Calculated properties

Crystal & Space group & System & Functional & Result \\
\hline
monoclinic Mo4ZrHfO16 & C2 & +0.5% biaxial strain in the (001) plane & GGA-PBEsol & onset of strong absorption (10 per μm) 3.333 eV; reflectance at 589 nm 19.68 %; refractive index at 589 nm 2.595; extinction coefficient at 589 nm 0.000; refractive index at 193 nm 2.152; extinction coefficient at 193 nm 1.251 \\
Sc4SbS2 & Cmcm & -3% biaxial strain in the (001) plane & PET-OMAD-S (machine-learned potential) & energy relative to the unstrained cell 15.75 meV/atom; mean in-plane stress, positive in tension -4.218 GPa \\
monoclinic HgAg2SiS3Te & Cm & +2% biaxial strain in the (010) plane & HSE & lattice constant a 8.410 Å; lattice constant b 7.875 Å; lattice constant c 7.291 Å; density 5.528 g/cm³; mean distance to the nearest neighbour 2.362 Å; shortest distance from Si to its first shell of neighbours 2.136 Å \\
tetragonal Pd8Ge & I4/mmm & - & PET-MAD-S 1.6 (machine-learned potential) & volume 14.8 Å³/atom \\